DFT results

harmonic transition-state theory on RPBE//rev-vdW-DF2 predicts that the reaction HCOOH* + F* → HCOO* + HF* on Ir(111) has a common logarithm of the rate constant of the back reaction in s⁻¹ per site, at 300 °C and unit coverages of 6.6. r2SCAN predicts that Si on As's site next to interstitial H in zinc-blende GaAs (F-43m) (charge 0, nearly C3v symmetry, local vibrational mode: the 2nd highest of 6, an asymmetric Ga-Si-Ga stretch) has a Δω_harm (H→D at the defect) of -1.8 cm^-1, a ν(H)/ν(D) (harmonic, H → D at the defect) of 1.004 and a Δω_harm (²⁸Si→³⁰Si at defect Si) of -10.7 cm^-1. PBEsol gives the band of the rock of NH2 bonded to Si (3 modes per cell) at the reacting site after the step N-H* + Hf(MeCp)2Me(OMe) → N-Hf(MeCp)2(OMe)* + CH4 on NH₂/NH-terminated β-Si₃N₄(0001) (6.0 NH₂ nm⁻², 6.0 NH nm⁻²) (1.5 nm² cell) (remark: not checked against measurements; the product may have lower forms; rough, from few k-points) a sum of the two in-plane components of the infrared intensity per cell of 190 km/mol. ωB97M-V//ωB97X-D3(BJ) predicts that the gas-phase DEA reaction TaF₂(OH) + e⁻ → TaF(OH) + F⁻ (remark: not checked against measurements; a ground state's spin is unsure) has a thermochemical reaction threshold ΔE(0 K) of 3.44 eV. r2SCAN on r2SCAN+rVV10 geometries gives intact adsorbed RuCp2 on clean α-Al₂O₃(0001) (coverage 0.73 per nm²) an adsorption-induced vacuum level shift ΔE_vac (relative to the surface without adsorbate) of -0.89 eV. r2SCAN+rVV10 gives fluorine adatom on the clean NiO (100) surface (coverage 0.73 per nm²) (remark: the gap nearly closes, so it's sensitive to the cell and method; no Hubbard U) a length of the shortest adsorbate-to-surface F-Ni bond of 1.81 Å. r2SCAN predicts that a hafnium substitutional on indium complexed with an oxygen monovacancy in InGaZnO₄ (IGZO) (P2/m, No. 10) (with its cations ordered, on the In site with 6 O neighbours at a mean 2.19 Å and the O site with 3 In + 1 Zn neighbours at a mean 2.12 Å, net spin 1 μB at charge +2 and 0 μB at charge +1, in a metastable form at charge +2) (remark: one charge is never the lowest (negative U); the pair isn't bound at some charges; such energies were too low in their lab check) has a Franck-Condon photoionization energy for electron release from charge +1 of 1.69 eV and a vertical emission energy for radiative capture of a hole by the defect in charge state +1 of 0.10 eV. PBE0-D3(BJ)//ωB97X-D3(BJ) predicts that the gas-phase dissociative ionization e⁻ + ZnMe2(NH3) → ZnMe(NH3) + CH3⁺ + 2 e⁻ (remark: not checked against measurements) has a thermochemical reaction threshold ΔE(0 K) of 13.06 eV. HSE06 gives a chromium substitutional on silicon in 4H-silicon carbide (4H polytype, charge +1, spin 1/2, on the hexagonal site of Si, about C1 symmetry, nucleus: Si with 4 C at 1.87 to 1.91 Å, 3.11 Å from the atom with the most spin) a Voronoi atomic spin population ρ of 0.010 electrons, a l = 0 projected spin population in the atom's PAW sphere of 0.003 electrons and a Np↑ − Np↓ in the atom's PAW sphere of 0.006 electrons. vdW-DF2 gives NH₃ on an initially clean (100) surface of ZrN (coverage 0.73 per nm², intact) (remark: the same calculation in r2SCAN+rVV10 missed its lab check; the program warned about an electronic state) an adsorption energy E_ads (negative = exothermic) of -0.93 eV. r2SCAN gives Si substituting for C close to the interface of SiO₂ with the polar 4H-SiC surfaces (3.0 Å into the 4H-SiC from interface 2, the C face, (000-1), of 4H-SiC against SiO2, at a site bonded to 4 Si) (remark: one site in one model; the same calculation in HSE06 missed its lab check) an effective U for charge state 0 of 2.78 eV and an effective U for charge state -1 of -0.27 eV. harmonic transition-state theory on RPBE//rev-vdW-DF2 gives the reaction cyclo[CCCHCH(O)CHCH]* + O* → cyclo[CCCCHCH(O)CH]* + OH* on Mo(110) a log₁₀(k1/s⁻¹), forward step, per site with θ = 1 for each adsorbed reactant, T = 200 °C of -9.0, a log₁₀(k1/s⁻¹), forward step, per site with θ = 1 for each adsorbed reactant, T = 300 °C of -5.1, a log₁₀(k1/s⁻¹), forward step, per site with θ = 1 for each adsorbed reactant, T = 400 °C of -2.4 and a common logarithm of the rate constant of the back reaction in s⁻¹ per site, at 300 °C and unit coverages of 7.3. r2SCAN + a Boltzmann size-effect model gives CsCl-type MgRh (Pm-3m) ((111) top surface, current along [10-1], single crystal with fully diffuse surfaces) (remark: not checked against measurements; its bulk resistivity comes from a calculation that missed its lab check) a line resistivity at 295 K (5 nm CD, aspect ratio 1) of 21.4 uOhm cm, a line resistivity at 295 K (10 nm CD, aspect ratio 1) of 12.6 uOhm cm and a line resistivity at 295 K (20 nm CD, aspect ratio 1) of 8.22 uOhm cm. harmonic transition-state theory on rev-vdW-DF2 gives the surface reaction CoCl₂(ads) + B(ads) → CoCl(ads) + BCl(ads) on Co(0001) (remark: this method missed its lab check on barriers; the saddle is only one stage's, and another may be higher; a lower path, on which other bonds change too, may exist; DFT didn't follow the whole path) a log₁₀(k1/s⁻¹), forward step, per site with θ = 1 for each adsorbed reactant, T = 200 °C of 8.2, a log₁₀(k1/s⁻¹), forward step, per site with θ = 1 for each adsorbed reactant, T = 300 °C of 8.9, a log₁₀(k1/s⁻¹), forward step, per site with θ = 1 for each adsorbed reactant, T = 400 °C of 9.4 and a common logarithm of the rate constant of the back reaction in s⁻¹ per site, at 300 °C and unit coverages of 6.6. r2SCAN+rVV10 predicts that polar orthorhombic (Pca21) Hf0.5Zr0.5O2 with Fe on 18.8% of the cation sites and compensating vacancies on 4.69% of the O sites (stress-free, one quasi-random Hf13Zr13Fe6O61 cell, lowest unconstrained path found for polarization reversal in 32 formula units) (remark: the saddle is unconfirmed) has a cell volume per cation at the saddle point of 33.19 Å3 and a calculated band gap (at the transition state) of 1.55 eV. TASK on r2SCAN geometries gives SnO₂ (tetragonal, P42/mnm) with 6.25% W occupancy of the Sn site (1.7×10²¹ cm⁻³) (periodic array of neutral dopants, at the undoped r2SCAN lattice, no spin-orbit coupling) (remark: the same calculation in HSE06 missed its lab check; dopant states pin the Fermi level, so the carrier count is an estimate) an EF − E_VBM of 3.467 eV and a shift of the absorption edge to higher energy of 0.914 eV. r2SCAN+rVV10 predicts that the reaction P=O + H2O → P(OH)-OH of one molecule with one P=O bond in Si₂₈B₆P₄O₇₅ model of BPSG with three B and two P for every 14 Si (at one 1.45 Å bond picked as typical, with the attacked P bonded to O at 1.45, O at 1.57, O at 1.57 and O at 1.58 Å, and the double bond's O to P at 1.45 Å, the 1st of 2 such, before the molecule comes) (remark: the glass is a bond-switching model) has a net Bader charge of the phosphorus atom under attack of 3.76 e and a double-bond O Bader charge of -1.46 e. HSE06 + Boltzmann transport with a constant mean free path predicts that La7Os4C9 (C2/m) (r2SCAN structure, axes b < c < a) (remark: not checked against measurements) has an orbital MR (B ⊥ I, Bλ = 100 T nm, three-axis average) of 0.93 %, an orbital MR (B ⊥ I, Bλ = 1000 T nm, three-axis average) of 26 %, an orbital contribution to the longitudinal magnetoresistance at Bλ = 100 T nm, averaged over x, y and z of 0.59 % and an orbital contribution to the longitudinal magnetoresistance at Bλ = 1000 T nm, averaged over x, y and z of 26 %. RPBE gives a single Cu adatom on one layer of pseudomorphic Mo on W(110) (remark: not checked against measurements; the added element's arrangement is assumed) an Ed (hopping, easiest direction) of 0.197 eV. ωB97M-V//r2SCAN+rVV10 gives tetrakis(dimethylamido)molybdenum adsorbed on amorphous SiO₂ with a methylated surface, used as a model of SiOCH, having 2.8 Si-CH₃ and 1.4 OH per square nanometer (1.45 nm² cell) (remark: not checked against measurements; one patch of a glass that a learned potential made; the slab may have a lower form) an E_ads of the molecule (negative = bound) of -0.92 eV. harmonic transition-state theory on rev-vdW-DF2 predicts that Al(N(CH₃)₂)2F* → Al(N(CH₃)₂)F* + N(CH₃)₂* on the Al/Co-terminated CoAl(110) surface (remark: this method missed its lab check on barriers; the barrier may be far too high, as the path may not begin at the reactant's lowest pose) has a log10 kf(200 °C) in s⁻¹ of 6.9, a log10 kf(300 °C) in s⁻¹ of 7.8, a log10 kf(400 °C) in s⁻¹ of 8.5, a common logarithm of the rate constant of the back reaction in s⁻¹ per site, at 300 °C and unit coverages of 7.5 and a log10 of the reaction probability per incident gas molecule at 300 °C of 0.0. CCSD(T)//ωB97X-D3(BJ) predicts that the reaction HCO(g) → CH(g) + O(g) (remark: not checked against measurements) has an energy required to break the bond at T = 0 K of 8.17 eV. rev-vdW-DF2 gives the SiHCl₂ adsorbate on a tetragonal MoSi₂(112) slab with Si termination and a pre-existing N adlayer of 9.7 atoms nm⁻² (1.24 nm² cell) (remark: the surface itself rearranges; the layer has a lower arrangement that the search missed; may include a further rebuilding of the surface) a q_Bader(ads) of -0.38 e, a ΔΦ (after minus before adsorption) of -0.28 eV and a highest harmonic wavenumber of the adsorbate of 2167 cm^-1. r2SCAN-D4/SMD//B3LYP-D4 with 12 explicit outer waters gives [Bi(H₂O)₈]³⁺(aq) + H₂PO₄⁻(aq) ⇌ [Bi(H₂PO₄)(H₂O)₇]²⁺(aq) + H₂O (ligand, in any protonation state: phosphate) (remark: the same calculation in ωB97M-V/SMD missed its lab check; the method's mean absolute error on like measurements is 1.9 log units) a log10 of the complex formation constant at 25 °C of 2.1.